First-principles data

## V3P5 (Cm, #8)
r²SCAN results
shear elastic modulus: 129 GPa
E: 306 GPa